Simulation summary

[PBE] Pb2PtMoH12 in C2/m, monoclinic: first-shell ⟨d⟩ at the H site = 1.744 Å